Computed values

- the aqueous cleavage of the Si-O bond of Si(OH)3-OSO2OH (a cluster model of SiO2 in sulfuric acid) by H3PO4, 3 further explicit waters, etchant at 1 mol/L, associative path: LC-ωPBE-D3(BJ)/SMD//B3LYP-D4 (remark: this method missed its lab check) largest free energy barrier at 25 °C measured from the reactants or any preceding minimum 37.0 kJ mol⁻¹, log10 of the pseudo-first-order Eyring rate constant per bond in s⁻¹ at 25 °C and 1 mol/L etchant 6.3
- aqueous cleavage of the Si-H bond of Si(SiH3)(PH2)(OH)-H (a cluster model of silicon with phosphorus) by F⁻, 3 additional explicit waters, etchant concentration 1 mol/L, associative mechanism, alternative to the lowest-energy path located: DLPNO-CCSD(T)/CBS//B3LYP-D4 plus ωB97M-V/SMD solvation (remark: this method missed its lab check) largest free energy barrier at 25 °C measured from the reactants or any preceding minimum 96.8 kJ mol⁻¹